Simulation summary

With r²SCAN, we obtain for intermetallic BaAgZn (P6<sub>3</sub>/mmc, no. 194) a states at the Fermi level per eV per atom of its element (Ba 5d) of 1.05, a states at the Fermi level per eV per atom of its element (Ag 4d) of 0.035 and a states at the Fermi level per eV per atom of its element (Zn 3d) of 0.005.
With r2SCAN + SOC, we obtain for ZrHg<sub>3</sub>O<sub>2</sub>F<sub>6</sub> (P-3m1, no. 164) a valence spin splitting of 0.00 meV, a valence spin splitting coefficient α of 0.00 eV Å, a conduction spin splitting of 0.00 meV and a conduction spin splitting coefficient α of 0.00 eV Å.
With r²SCAN, we obtain for scandium telluride (Sc<sub>3</sub>Te) (P4/mmm, no. 123) a states at Fermi level with spin-orbit coupling of 0.90 per eV per atom.
With r²SCAN, we obtain for ordered RuSb<sub>1.5</sub>P<sub>0.5</sub> (Pm, no. 6) a mean Bader basin volume (Ru) of 17.3 Å³, a mean Bader basin volume (Sb) of 22.1 Å³ and a mean Bader basin volume (P) of 17.8 Å³.
With r2SCAN+rVV10, we obtain for C7H7LiO4 (P21/c) an electron mass within layers of 4.2 m_e, an electron density of states mass of 3.8 m_e, an effective density of conduction states at 300 K of 1.8e+20 per cm³, a distance to the next conduction band of 0.00 eV, a hole mass of 15 m_e and a hole mass within layers of 11 m_e.
Calculations on orthorhombic Ba2CoTaO6 (Immm, #71) with r2SCAN+U yield a log moment slope with log volume of 0.00 and a hydrostatic bulk modulus of 162 GPa.
With r²SCAN, we obtain for titanium vanadium palladium nitride (Ti<sub>2</sub>VPdN) (P4/mmm, no. 123) an interband ε2 (3 eV) of 14 and an interband ε2 (5 eV) of 8.4.
Calculations on C13H9AgN4O3 (Cc) with r2SCAN+rVV10 yield a volume of 9.8 Å³ per atom.
With r²SCAN, we obtain for strontium copper bismuth arsenide (Sr<sub>2</sub>Cu<sub>4</sub>BiAs<sub>3</sub>) (P-4m2, no. 115) an absorption of a small sphere in water (400 to 700 nm) of 14 μm²/μm³ and an absorption of a small sphere in water (700 to 1350 nm) of 8.9 μm²/μm³.
Calculations on Ag<sub>4</sub>Te<sub>2</sub>Se (C2/m, no. 12) with r²SCAN yield a mean interband ε2 from 800 to 2500 nm of 7.8.
Calculations on Rb2NaYbF6 (R-3) with r²SCAN yield an electrons per atom (filled shells, F 2p) of 5.7 and a band centre from the valence band top (filled shells, F 2p) of -2.96 eV.
Calculations on barium magnesium cobalt fluoride (BaMgCoF<sub>6</sub>) (C2/c, no. 15) with HSE yield a calculated least direct gap of 5.15 eV.
With r²SCAN, we obtain for intermetallic Hf<sub>3</sub>Ir<sub>2</sub>Zn (Cmmm, no. 65) a states at the Fermi level per eV per atom of its element (Hf 5d) of 0.66, a states at the Fermi level per eV per atom of its element (Ir 5d) of 0.59 and a states at the Fermi level per eV per atom of its element (Zn 3d) of 0.008.
With r2SCAN+rVV10, we obtain for C16H8Br2N2 (Cc) an energy above hull of 397 meV/atom, a cohesive energy of 5.38 eV/atom and a density of 1.94 g/cm³.
Calculations on Ta2WRh (P4/mmm) with r²SCAN yield an absorption of a small sphere in water (400 to 700 nm) of 10 μm²/μm³ and an absorption of a small sphere in water (700 to 1350 nm) of 3.5 μm²/μm³.
Calculations on intermetallic Sr<sub>2</sub>IrPt<sub>3</sub>Ga<sub>4</sub> (P-4m2, no. 115) with r²SCAN (remark: metallic, and in good metals electrons carry most of the heat) yield a bulk over shear modulus of 2.95, a longitudinal sound speed of 3.94 km/s, a transverse sound speed of 1.90 km/s, a mean sound speed of 2.14 km/s, a Debye temperature of 237 K and a minimum lattice thermal conductivity of 0.60 W/(m K).
Experiment gives Fe3B7O13Cl (R3c) a density of 3.44 g/cm³ (congolite, X-ray). Calculations on Fe3B7O13Cl (R3c) with r2SCAN+U yield a shear modulus of 87.9 GPa, a Young's modulus of 220 GPa, a Poisson ratio of 0.25, a density of 3.56 g/cm³, a hydrostatic bulk modulus of 145 GPa and a universal anisotropy index of 0.11.
Calculations on intermetallic In<sub>5</sub>Ga<sub>2</sub> (P4/mbm, no. 127) with r²SCAN yield a states at the Fermi level per eV per atom of its element (In 5s) of 0.10, a states at the Fermi level per eV per atom of its element (In 5p) of 0.32, a states at the Fermi level per eV per atom of its element (Ga 4s) of 0.13 and a states at the Fermi level per eV per atom of its element (Ga 4p) of 0.29.
Calculations on intermetallic Ba<sub>6</sub>AuSn<sub>2</sub> (P2<sub>1</sub>/c, no. 14) with r²SCAN yield an electrons per atom (filled shells, Sn 5p) of 4.3 and a band centre from the Fermi level (filled shells, Sn 5p) of -1.08 eV.
Calculations on platinum rhodium germanide (Pt<sub>2</sub>RhGe) (P4/mmm, no. 123) with r²SCAN yield a states at the Fermi level per eV per atom of its element (Pt 5d) of 0.62, a states at the Fermi level per eV per atom of its element (Rh 4d) of 1.00, a states at the Fermi level per eV per atom of its element (Ge 4s) of 0.003 and a states at the Fermi level per eV per atom of its element (Ge 4p) of 0.018.
With r2SCAN+rVV10, we obtain for Y<sub>3</sub>GeTe<sub>2</sub> (C2/c, no. 15) a states at the Fermi level of 0.31 per eV per atom.
With r²SCAN, we obtain for intermetallic Zr<sub>6</sub>SnBi<sub>2</sub> (P-62m, no. 189) a formation energy of -0.46 eV per atom.
With r2SCAN + SOC, we obtain for ordered AlSb<sub>0.75</sub>As<sub>0.25</sub> (P-43m, no. 215) a valence split off energy of 0.59 eV, a valence spin splitting of 0.00 meV and a conduction spin splitting of 0.00 meV.
Calculations on strontium iridium oxide (SrIrO<sub>3</sub>) (R-3c, no. 167) with r²SCAN yield a colour CIELAB (L*) of 63, a colour CIELAB (a*) of 1, a colour CIELAB (b*) of 3 and a colour CIELAB (C*) of 3.
With r2SCAN+rVV10, we obtain for BiTl<sub>3</sub>Sb<sub>2</sub>Te<sub>6</sub> (C2/m, no. 12) a volume of 33.8 Å³ per atom.
With r²SCAN, we obtain for intermetallic SrScSn (P4/nmm, no. 129) an electrons per atom (filled shells, Sc 3d) of 1.8, a band centre from the Fermi level (filled shells, Sc 3d) of -1.30 eV, an electrons per atom (filled shells, Sn 5s) of 1.6, a band centre from the Fermi level (filled shells, Sn 5s) of -7.30 eV, an electrons per atom (filled shells, Sn 5p) of 4.0 and a band centre from the Fermi level (filled shells, Sn 5p) of -1.84 eV.
With r2SCAN+rVV10, we obtain for C<sub>6</sub>H<sub>18</sub>Cl<sub>4</sub>MnN<sub>2</sub> (P2<sub>1</sub>/c, no. 14) a density of 1.54 g/cm³.
Calculations on Co(NH3)3(CN)3 (R-3) with r2SCAN+rVV10 yield an electrons per atom (filled shells, Co 3d) of 7.5, a band centre from the valence band top (filled shells, Co 3d) of -1.28 eV, an electrons per atom (filled shells, C 2p) of 2.5, a band centre from the valence band top (filled shells, C 2p) of -3.19 eV, an electrons per atom (filled shells, N 2p) of 4.0 and a band centre from the valence band top (filled shells, N 2p) of -3.95 eV.
Calculations on C<sub>18</sub>H<sub>20</sub>N<sub>6</sub>O<sub>10</sub> (C2, no. 5) with r2SCAN+rVV10 yield an electron effective mass of 4.80 electron masses.
Calculations on intermetallic Sc<sub>3</sub>NiIr<sub>2</sub> (P4/mmm, no. 123) with r²SCAN yield an absorption of a small sphere in water (400 to 700 nm) of 21 μm²/μm³ and an absorption of a small sphere in water (700 to 1350 nm) of 4.9 μm²/μm³.
Calculations on intermetallic La<sub>5</sub>MgAg<sub>4</sub> (P4/mmm, no. 123) with r²SCAN yield a plasma frequency of 4.01 eV, a rms Fermi velocity of 4.62 ×10⁵ m/s, a resistivity times mean free path of 16.0 ×10⁻¹⁶ Ω m², a lowest plasma frequency of 3.51 eV, a highest plasma frequency of 4.24 eV and a resistivity times mean free path along best axis of 14.3 ×10⁻¹⁶ Ω m².
With r2SCAN+rVV10, we obtain for Bi<sub>2</sub>La<sub>6</sub>AsSe<sub>3</sub> (C2/m, no. 12) an electrons per atom (filled shells, La 5d) of 2.0, an electrons per atom (filled shells, La 4f) of 0.2, a band centre from the Fermi level (filled shells, La 4f) of -2.09 eV, an electrons per atom (filled shells, Bi 6s) of 1.5, a band centre from the Fermi level (filled shells, Bi 6s) of -10.80 eV and an electrons per atom (filled shells, Bi 6p) of 3.6.